Calculated properties

Crystal  Case  Theory  Remark  Result
an O vacancy with added S near the interface of amorphous Al2O3 on amorphous InGaZn4O7  0.2 Å into the amorphous Al2O3 from interface 1  TASK  one site in one model; one charge is only metastable; the glass itself may hold the carrier; the same calculation in HSE06 missed its lab check  (+1/0) charge transition level above the VBM of amorphous InGaZn4O7 -0.13 eV
NiAs-type scandium monotelluride  r²SCAN geometry  PBEsol + Boltzmann transport with a constant mean free path  the same calculation in r2SCAN missed its lab check; without dispersion, so weakly bound layers or chains may lie too far apart; so anisotropic that a polycrystal's value can lie far from the mean  1/(e·abs(mean RH)) at 295 K 4.10 ×10²² cm⁻³; μH/λ at 295 K (mean free path λ in nm) 0.798 cm²/(V s)
gas-phase electron-impact dissociative ionization e + GaCl2(NC4H8) → GaCl(NC4H8)⁺ + Cl + 2e  ligand: pyrrolidino  ωB97M-V//ωB97X-D3(BJ)  not checked against measurements  0 K thermochemical limit for the reaction 11.39 eV
amorphous In-Zn oxide (In:Zn = 1:1)  O atom (neighbours Zn at 2.02 Å (which has 4 O), In at 2.18 Å (6 O), In at 2.19 Å (5 O), In at 2.23 Å (6 O); 2.67 Å from the defect) at interstitial H (charge -1; as H on metal; nearest metals Zn at 1.7 Å, Zn at 1.8 Å, In at 2.2 Å, Zn at 3.3 Å and Zn at 3.3 Å)  LAK on r2SCAN geometries  such values missed their lab check; a learned potential made the glass; usually not the lowest form at this charge; includes a lasting rearrangement of the glass  ¹⁷O NMR quadrupolar coupling parameter C_Q 1.73 MHz; quadrupolar asymmetry parameter ηQ 0.69